## Pb₃Se₄ (No. 12)
r²SCAN results
calculated energy gap: 0.00 eV

## cesium peroxide (CsO) (No. 64), +1.5% uniaxial strain parallel to [010]
HSE06 results
calculated energy gap: 3.26 eV

## HfSn₂S₅Se (No. 8), -4.5% uniaxial strain parallel to [001]
r2SCANh results
calculated energy gap: 1.48 eV

## In₂SbAlP₃As (No. 6)
HSEsol results
calculated energy gap: 0.00 eV

## ordered PbS₀.₄Se₀.₆ (No. 166)
r²SCAN results
calculated energy gap: 0.65 eV

## Tl3VO4 (Imm2), +0.75% uniaxial strain along [100]
r²SCAN results
calculated energy gap: 2.81 eV

## Cs₂PdF₃Cl (No. 38)
HSE06 results
calculated energy gap: 3.96 eV

## Ta₂V₂CN (No. 44)
HSE12s results
calculated energy gap: 0.00 eV

## potassium hexafluoroantimonate(V) (KSbF₆) (No. 148)
DD-r2SCANH+SOC results
calculated energy gap: 11.91 eV

## LaAu2Ag2 (I4/mmm)
HSE06 results
calculated energy gap: 0.00 eV

## AlPtCu₄ (No. 216)
HSE06 results
calculated energy gap: 0.00 eV

## CaCdNH (No. 186)
HSE06 results
calculated energy gap: 2.09 eV

## K₅H₄Cl (No. 71)
r²SCAN results
calculated energy gap: 4.07 eV

## ordered Al₂Se₁.₅S₁.₅ (No. 8)
evGW0@PBEsol results
calculated energy gap: 2.52 eV

## lithium hexafluoroplumbate (Li₂PbF₆) (No. 162)
HSE06 results
calculated energy gap: 5.56 eV

## TiCu₄ZnAl₂ (No. 123)
HSE06 results
calculated energy gap: 0.00 eV

## Ga5Al2SbAs6 (R3m)
HSE06 results
calculated energy gap: 0.57 eV

## ScAgCuAl (F-43m)
LAK results
calculated energy gap: 0.00 eV

## SrIn2O4 (Fd-3m)
r²SCAN results
calculated energy gap: 2.39 eV
measured: SrIn2O4 (tunnel structure, Pnma): band gap 3.6 eV

## SrMgPO₄F (No. 15), in the unit cell of CaMgPO₄F
HSE06 results
calculated energy gap: 7.86 eV

## TiNbSn2As2 (P4mm)
r²SCAN results
calculated energy gap: 0.00 eV

## RbLiCdS₂ (No. 156), in the unit cell of CsLiCdS₂
TPSSh results
calculated energy gap: 2.37 eV

## BeCuGaS₃ (No. 8)
GGA-PBEsol results
calculated energy gap: 1.32 eV

## CaInBr₃ (No. 63)
HSE12+SOC results
calculated energy gap: 4.10 eV